With HSE, we obtain for CaScCu2Ga2 (space group P-3m1) an average DOS within approximately ±0.2 eV of the Fermi level of 0.320 states/eV per atom, a G_VRH of 46.41 GPa, a Hill-averaged Young's modulus of 112.7 GPa, a second-order elastic constant C11 of 172.4 GPa, a second-order elastic constant C12 of 45.14 GPa and a second-order elastic constant C13 of 20.85 GPa.

Calculations on rhombohedral Sb (space group R-3m) (+1% biaxial strain in the (11-20) plane, other dimensions held) with GGA-PBEsol (remark: doubtful: the k-mesh, or the interpolation on it, may be too coarse) yield an average DOS within approximately ±0.2 eV of the Fermi level of 0.067 states/eV per atom.

Calculations on TiPd4 (space group I4/m) with r²SCAN yield an average DOS within approximately ±0.2 eV of the Fermi level of 0.943 states/eV per atom, a free-carrier plasma energy averaged over all directions of 2.728 eV, an ab-plane unscreened plasma frequency of 2.698 eV, a free-carrier plasma energy in the c direction of 2.788 eV, a ρ × λ (directional average) of 14.90 10⁻¹⁶ Ω m² and a bulk resistivity × MFP, basal plane of 16.15 10⁻¹⁶ Ω m².

With GGA-PBEsol, we obtain for Nb3IrPt2 (space group P4/mmm) an average DOS within approximately ±0.2 eV of the Fermi level of 0.656 states/eV per atom, a G_VRH of 128.2 GPa, a Hill-averaged Young's modulus of 331.1 GPa, a second-order elastic constant C11 of 486.1 GPa, a second-order elastic constant C12 of 115.2 GPa and a second-order elastic constant C13 of 176.2 GPa.

With r²SCAN, we obtain for Au3Ge (space group Pm-3m) an average DOS within approximately ±0.2 eV of the Fermi level of 0.291 states/eV per atom, a free-carrier plasma energy averaged over all directions of 6.539 eV and a ρ × λ (directional average) of 11.75 10⁻¹⁶ Ω m².

Calculations on RuCuZnSn (space group F-43m) with optB88-vdW yield an average DOS within approximately ±0.2 eV of the Fermi level of 0.550 states/eV per atom and a mean magnitude of the group velocity on the Fermi surface of 5.785 10⁵ m/s.

Calculations on NbV2C2 (space group R-3m) with GGA-PBEsol yield an average DOS within approximately ±0.2 eV of the Fermi level of 0.520 states/eV per atom, a G_VRH of 137.3 GPa, a Hill-averaged Young's modulus of 347.6 GPa, a second-order elastic constant C11 of 483.1 GPa, a second-order elastic constant C12 of 113.8 GPa and a second-order elastic constant C13 of 148.8 GPa.

Calculations on gamma-CuTi-type TiAg with GGA-PBEsol yield an average DOS within approximately ±0.2 eV of the Fermi level of 0.464 states/eV per atom and a mean magnitude of the group velocity on the Fermi surface of 3.969 10⁵ m/s.

Calculations on WMnFeAl (space group F-43m) (+2% biaxial strain in the (001) plane) with BEEF-vdW yield an average DOS within approximately ±0.2 eV of the Fermi level of 0.228 states/eV per atom, a mean magnitude of the group velocity on the Fermi surface of 2.033 10⁵ m/s, an E_strain of 14.08 meV per atom and a mean in-plane stress σ_∥ (positive = tensile) of 8.834 GPa.

Calculations on LaCu2Au (space group P4/mmm) (on the lattice of LaPd2Au) with r²SCAN yield an average DOS within approximately ±0.2 eV of the Fermi level of 0.574 states/eV per atom and a mean magnitude of the group velocity on the Fermi surface of 5.037 10⁵ m/s.

Calculations on ZrMoCo4 (space group F-43m) with r2SCAN+rVV10 yield an average DOS within approximately ±0.2 eV of the Fermi level of 1.577 states/eV per atom.

Calculations on LaAuAgGe2 (space group I-4m2) with PBEsol+SOC yield an average DOS within approximately ±0.2 eV of the Fermi level of 0.279 states/eV per atom.

With r²SCAN, we obtain for MgLa3N (space group Pm-3m) (on the lattice of MgY3N) an average DOS within approximately ±0.2 eV of the Fermi level of 0.715 states/eV per atom.

With HSE12s+SOC, we obtain for ZnAl3 (space group C2/m) an average DOS within approximately ±0.2 eV of the Fermi level of 0.325 states/eV per atom and a mean magnitude of the group velocity on the Fermi surface of 13.39 10⁵ m/s.

Calculations on ordered HgS0.25Te0.75 (space group R3m) (on the lattice of Cd4STe3) with LDA yield an average DOS within approximately ±0.2 eV of the Fermi level of 0.061 states/eV per atom.

Calculations on La7In (space group Fm-3m) (+4.5% uniaxial strain along [110], other dimensions held) with HISS yield an average DOS within approximately ±0.2 eV of the Fermi level of 1.221 states/eV per atom, an E_strain of 10.03 meV per atom and a σ (uniaxial, tension positive) of 1.895 GPa.